clean TiN(100), reaction [C4H9O3P]H* + Ru(EtCp)(dmpd) → [C4H9O3P]Ru(EtCp)* + Hdmpd (Ru(EtCp)(dmpd) = (2,4-dimethylpentadienyl)(ethylcyclopentadienyl)ruthenium) at a full inhibitor layer of butylphosphonic acid (bound by BuPO3H2 → PC4H10O3* + ½ H2; 5.6 per nm²), in-plane cell area 1.78 nm², pressure of the gas 10 Pa
functional: transition-state theory on r²SCAN+rVV10
remark: not checked against measurements; from a constrained structure, not a true saddle; its electronic state is in doubt; with estimated vibrations
Arrhenius activation energy Ea with the adsorbed state as initial state, T = 250 °C: 8.65 eV
log₁₀ of the Arrhenius prefactor for the surface reaction starting from the adsorbed state, in s⁻¹, at 250 °C: 13.6
log10 k_fwd (k_fwd in s⁻¹, adsorbed reactant) at 250 °C: -69.8

Co1 Si1 in P213, no. 198, free-standing 1.1 nm thick (100) film, thickness 20 atomic layers, each face terminated by Co and Si and cut 0.87 Å above the subsurface Co/Si layer, ordered F adatoms on the top face only, areal density 5.2 nm⁻²
functional: r²SCAN
remark: magnetic here, unlike the bulk, perhaps spuriously
relaxed interlayer distance between layers 1 and 2 from the top (negative because their order is reversed): -0.272 Å
separation of atomic planes 2 and 3 from the top after relaxation: 0.776 Å
separation of atomic planes 3 and 4 from the top after relaxation: 0.259 Å

reaction Ir(EtCp)(CO)2* + O* → Ir(CO)2* + cyclo[C(CH2CH3)(O)CHCHCHCH]* on Ir(111)
functional: rev-vdW-DF2
remark: this method missed its lab check; the saddle is only one stage's, and another may be higher; a lower path, on which other bonds change too, may exist; a much lower path may exist; DFT didn't follow the whole path
ETS − EIS, with the reactants adsorbed separately as the initial state: 1.50 eV

periclase (MgO), nitrogen–vacancy defect pair (N_O–V_Mg), lowest-energy structure taken separately for each charge
functional: HSE
remark: the supercell may bias an open shell's anisotropy; not checked against measurements
E_f(strained) − E_f(unstrained) for q = -2 at EF = E_VBM, hydrostatic ΔV/V0 = -1.5%: 111 meV
E_f(strained) − E_f(unstrained) for q = -2 at EF = E_VBM, hydrostatic ΔV/V0 = +1.5%: -115 meV
formation energy relative to the unstrained crystal at -2% biaxial strain in the (001) plane, most stable orientation, defect charge -2, Fermi energy at the valence band edge: 43 meV
formation energy relative to the unstrained crystal at +2% biaxial strain in the (001) plane, most stable orientation, defect charge -2, Fermi energy at the valence band edge: -334 meV
formation energy at -1% strain under [110] uniaxial stress relative to the unstrained crystal, charge state -2, energetically most favourable orientation, Fermi level at the valence band maximum: -28 meV
formation energy at +1% strain under [110] uniaxial stress relative to the unstrained crystal, charge state -2, energetically most favourable orientation, Fermi level at the valence band maximum: -154 meV